* amorphous oxide with a metal composition of In:Ga:Zn = 2:3:1, O atom (bonded to 3 In and 1 Zn; to 2 In and 1 Zn without the defect; 3.21 Å from the defect) at an O vacancy (charge +2; the missing O was bonded to 2 In and 2 Zn; nearest metals In at 1.8 Å, Zn at 2.0 Å, Zn at 2.3 Å, In at 3.0 Å and Ga at 3.3 Å): r²SCAN (remark: not checked against measurements; a learned potential made the glass; without the cell's charged background, about 0.2 eV higher per unit of positive charge; with the core hole its sign may differ) initial-state O 1s core-level binding energy shift relative to the O average in the defect-free film 0.17 eV, initial-state O 1s core-level shift (CLS) from the same atom's binding energy in the pristine structure -0.15 eV
* non-crystalline In-Ga oxide of metal composition In:Ga = 2:1, O atom (bonded to 3 In and 1 Ga; 2.51 Å from the defect) at an O vacancy holding one H (charge +1; as H on metal; the missing O was bonded to 3 In and 1 Ga; nearest metals In at 2.2 Å, In at 2.2 Å, In at 2.2 Å, Ga at 2.3 Å and Ga at 4.0 Å): r²SCAN (remark: not checked against measurements; a learned potential made the glass; without the cell's charged background, about 0.2 eV higher per unit of positive charge; with the core hole its sign may differ) initial-state O 1s core-level binding energy shift relative to the O average in the defect-free film 0.66 eV, initial-state O 1s core-level shift (CLS) from the same atom's binding energy in the pristine structure 0.35 eV
* amorphous oxide with a metal composition of In:Ga:Zn = 5:1:3, O atom (bonded to 1 In and 2 Ga; 3.24 Å from the defect) at an O vacancy (charge 0; the missing O was bonded to 2 In, 1 Ga and 1 Zn; nearest metals In at 1.7 Å, In at 1.9 Å, Zn at 2.6 Å, Ga at 3.2 Å and Ga at 3.3 Å): r²SCAN (remark: not checked against measurements; a learned potential made the glass; with the core hole its sign may differ) initial-state O 1s core-level binding energy shift relative to the O average in the defect-free film 0.67 eV, initial-state O 1s core-level shift (CLS) from the same atom's binding energy in the pristine structure 0.07 eV
* non-crystalline In-Ga oxide of metal composition In:Ga = 1:2, O atom (bonded to 1 In and 2 Ga; 2.88 Å from the defect) at interstitial H (charge -1; as H on metal; nearest metals Ga at 1.8 Å, In at 2.1 Å, In at 2.4 Å, In at 3.3 Å and Ga at 3.5 Å): r²SCAN (remark: not checked against measurements; a learned potential made the glass; usually not the lowest form at this charge; includes a lasting rearrangement of the glass; without the cell's charged background, about 0.2 eV higher per unit of positive charge; with the core hole its sign may differ) initial-state O 1s core-level binding energy shift relative to the O average in the defect-free film -0.39 eV, initial-state O 1s core-level shift (CLS) from the same atom's binding energy in the pristine structure -0.16 eV
* non-crystalline In-Zn oxide of metal composition In:Zn = 1:2, O atom (bonded to 1 In and 3 Zn; 3.66 Å from the defect) at an O vacancy holding one H (charge -1; as H on metal; the missing O was bonded to 3 Zn; nearest metals Zn at 1.7 Å, Zn at 1.7 Å, Zn at 2.8 Å, Zn at 3.1 Å and In at 3.1 Å): r²SCAN (remark: not checked against measurements; a learned potential made the glass; it may ionize in a larger cell; metals trap two of the electrons, and in HSE06 such forms are almost never as stable as charge +1; includes a lasting rearrangement of the glass; without the cell's charged background, about 0.2 eV higher per unit of positive charge; with the core hole its sign may differ) initial-state O 1s core-level binding energy shift relative to the O average in the defect-free film 0.02 eV, initial-state O 1s core-level shift (CLS) from the same atom's binding energy in the pristine structure -0.29 eV
* amorphous oxide with a metal composition of In:Ga:Zn = 2:1:2, O atom (bonded to 1 In and 3 Zn; 3.51 Å from the defect) at an O vacancy holding one H (charge +1; as H on metal; the missing O was bonded to 1 In, 1 Ga and 1 Zn; nearest metals Ga at 1.9 Å, Zn at 2.2 Å, Zn at 2.7 Å, In at 3.0 Å and Ga at 3.7 Å): r²SCAN (remark: not checked against measurements; a learned potential made the glass; without the cell's charged background, about 0.2 eV higher per unit of positive charge; with the core hole its sign may differ) initial-state O 1s core-level binding energy shift relative to the O average in the defect-free film 0.18 eV, initial-state O 1s core-level shift (CLS) from the same atom's binding energy in the pristine structure 0.07 eV
* amorphous Ga-Zn oxide (Ga:Zn = 2:1), O atom (bonded to 2 Ga and 1 Zn; 3.57 Å from the defect) at an O vacancy (charge +2; the missing O was bonded to 2 Ga and 1 Zn; nearest metals Ga at 1.9 Å, Ga at 2.2 Å, Zn at 2.5 Å, Ga at 3.4 Å and Ga at 3.5 Å): r²SCAN (remark: not checked against measurements; a learned potential made the glass; without the cell's charged background, about 0.2 eV higher per unit of positive charge; with the core hole its sign may differ) initial-state O 1s core-level binding energy shift relative to the O average in the defect-free film -0.25 eV, initial-state O 1s core-level shift (CLS) from the same atom's binding energy in the pristine structure 0.00 eV
* non-crystalline Ga-Zn oxide of metal composition Ga:Zn = 5:1, O atom (bonded to 2 Ga and 1 Zn; 3.97 Å from the defect) at an O vacancy with one H 2.9 Å away (charge -1; as H on metal; the missing O was bonded to 3 Ga; the metals nearest to the vacant site are Ga at 1.6 Å, Ga at 1.6 Å, Ga at 2.1 Å, Ga at 3.4 Å and Ga at 3.4 Å): r²SCAN (remark: not checked against measurements; a learned potential made the glass; metals trap two of the electrons; without the cell's charged background, about 0.2 eV higher per unit of positive charge; with the core hole its sign may differ) initial-state O 1s core-level binding energy shift relative to the O average in the defect-free film -0.19 eV, initial-state O 1s core-level shift (CLS) from the same atom's binding energy in the pristine structure -0.14 eV